| crystal | space group | method | result |
|---|---|---|---|
| KTlGeS3 | C2/m, no. 12 | r2SCAN+rVV10 | b-axis electron effective mass 0.66 m₀; electron m* at 2° relative to [10−1] 1.0 m₀; electron effective mass in a direction tilted 21 degrees from the perpendicular to the ab plane 3.1 m₀ |
| Na2PbThSe4 | P2/m, no. 10 | r2SCAN+rVV10 | b-axis electron effective mass 0.66 m₀; electron m* at 2° relative to [101] 0.76 m₀; me* along [10−1] 8.4 m₀ |
| Ruddlesden–Popper BaLa2In2O7 | - | DFT (r2SCAN) | effective mass of conduction electrons within the a–b plane 0.36 m₀; electron effective mass along c 0.73 m₀ |
| NbP2NCl12 | C2/c, no. 15 | r2SCAN+rVV10 | me* (20° from [001]) 6.9 m₀; conduction-band effective mass 20° off the bc-plane normal 13 m₀; b-axis electron effective mass 26 m₀ |
| RhPSe | Pbca | DFT (r2SCAN) | electron effective mass me* along the a direction 0.32 m₀; electron effective mass along c 0.40 m₀; b-axis electron effective mass 0.51 m₀ |
| GdMo16O44 | P1 | r2SCAN+U | me* along [110] 0.83 m₀; me* along [101] 2.7 m₀ |
| RbPbBr2Cl | I4/mcm, no. 140 | r2SCAN+rVV10 | effective mass of conduction electrons within the a–b plane 0.89 m₀; electron effective mass along c 0.15 m₀ |
| RaSb2F12 | C2, no. 5 | r2SCAN+rVV10 | b-axis electron effective mass 0.87 m₀; me* perpendicular to that axis 0.82 m₀ |